Computed values

| formula | symmetry | system | method | remark | result |
|---|---|---|---|---|---|
| Hf2SSe3 | P2/m | sheet, 1 layer | DFT-LDA | doubtful: it includes the strain energy of another functional's geometry | energy of formation -1.41 eV per atom |
| Pt3S2Se2Te2 | P3m1 | - | rVV10 | - | density of states within about 0.4 eV of the Fermi level 0.362 states/eV per atom |
| orthorhombic Al₅GaLa₂ | Amm2, no. 38 | (010) surface, slab thickness = 13.2 Å | r2SCAN meta-GGA | - | mean distance to the nearest neighbour 2.836 Å; distance between the film's outermost nuclei 12.65 Å; shortest distance between two atoms 2.697 Å |
| tetragonal Ga₂Ti | I4₁/amd, no. 141 | (001) surface, slab thickness = 12.1 Å | r2SCAN meta-GGA | - | calculated band gap 0.00 eV |